Calculations on Ba3Sr2CdO6 (space group C2) with MACE-MPA-0+D3(BJ) (machine-learned potential) (remark: without LO-TO splitting) yield a highest zone-center phonon of 400 cm⁻¹.
With PET-OMAD-S+D3(BJ) (machine-learned potential), we obtain for orthorhombic Ag2GeSTe2 (space group Cmc2_1, #36) (remark: without LO-TO splitting) a highest zone-center phonon of 340 cm⁻¹.
With SevenNet-l3i5 (machine-learned potential), we obtain for monoclinic Fe2Pt3Ni7 (space group C2/m, #12) (remark: without LO-TO splitting) a highest zone-center phonon of 251 cm⁻¹.
With GGA-PBEsol, we obtain for tetragonal SrNi2P2 (space group I4/mmm, #139) (remark: without LO-TO splitting) a highest zone-center phonon of 337 cm⁻¹.